We ran transition-state theory on r2SCAN+rVV10 on the reaction N-H* + MoCl5 → N-MoCl4* + HCl at a full inhibitor layer of 1,2-ethanedithiol (bound by ethanedithiol + NH2* → C2H5S2* + NH3; 3.4 per nm²), less one molecule per cell, on a-Si₃N₄ surface bearing 4.3 NH₂ groups and 4.3 NH groups per nm² (10 Pa gas pressure, 1.16 nm² cell) (remark: not checked against measurements; an unconfirmed saddle; its edge-sharing tetrahedra may be unusually reactive; one patch of a glass that a learned potential made; the reference layer relaxed to a lower form; the slab has a lower form; with estimated vibrations) and found that its log10 of the frequency factor for reaction of the adsorbed molecule in s⁻¹ at 400 °C is 11.7 and its log10 of the surface reaction rate constant relative to the adsorbed state, k in s⁻¹, T = 400 °C is 1.6.
When an O atom (bonded to 1 In and 3 Zn at 1.92 to 2.15 Å) in InGaZnO₄ (amorphous, low density, 5.53 g/cm³) (pristine, quenched model 7) is calculated with LAK on r2SCAN geometries (remark: such values missed their lab check; a learned potential made the glass), the ¹⁷O quadrupole coupling constant (C_Q) is -1.85 MHz.
We ran RPBE//rev-vdW-DF2 on the reaction Ru(PhEt)(chd)* → Ru(cyclo[CH2CHCHCHCHCH])(PhEt)* + H* on Ru(0001) precovered with 0.6 PhEt per nm² (1.59 nm² cell, PhEt: ethylbenzene, chd: 1,3-cyclohexadiene) (remark: the reactant is unbound in this method, so this means little) and found that its E_TS − E_IS, with the adsorbed reactant as initial state is 0.54 eV.
We ran PBEsol ΔSCF on r2SCAN+rVV10 geometries on an N atom (in CH3N; bonded to C, and to 3 Ir of the surface) of the adsorbed product of the step NMe2* → NMe* + CH3* (earlier: NMe2 is adsorbed alone) on adsorbate-free Ir (111) facet (adsorbed at an areal density of 0.98/nm²) (remark: not checked against measurements; the product may have lower forms) and found that its core-level N 1s binding-energy shift (relative to N bonded to H and 2 C in gaseous HNMe2, after adding the adsorbate-free surface's work function) is -0.83 eV.